Computed values

r²SCAN predicts that the (010) surface of NiPt2 [Pnma] has a surface energy γ of 1.94 J m⁻².
r²SCAN predicts that a (100) slab of Ba4NaB3N6 [Im-3m] has a surface energy γ of 0.79 J m⁻².
r2SCAN+rVV10 gives a (01-15) slab of LiSbTe2 [R-3m] a surface energy γ of 0.40 J m⁻².
r²SCAN gives a (10-12) slab of Hf2GeN [P63/mmc] a surface energy γ of 1.77 J m⁻².
r²SCAN predicts that a (40-1) slab of Au5Cu7 [C2/m] has a surface energy γ of 1.18 J m⁻².
r²SCAN gives a (01-12) slab of Al35P36H3 [P3m1] (remark: may be polar) a surface energy γ of 1.22 J m⁻².
r²SCAN predicts that a (100) slab of Ga6PtLa [P4/mmm] has a surface energy γ of 0.97 J m⁻².
r²SCAN predicts that a (10-11) slab of SnY2Sb [R-3m] has a surface energy γ of 0.82 J m⁻².
r²SCAN gives the (01-15) surface of Ti2TcFe [R-3m] a surface energy γ of 2.66 J m⁻².
r²SCAN predicts that the (001) surface of TlGa3N4 [I-42m] (remark: may be polar) has a surface energy γ of 1.97 J m⁻².
r2SCAN+rVV10 gives a (101) slab of HfSc5N5 [C2/m] a surface energy γ of 1.65 J m⁻².
r²SCAN gives the (01-18) surface of ScHfCu2As3 [R3m] a surface energy γ of 0.71 J m⁻².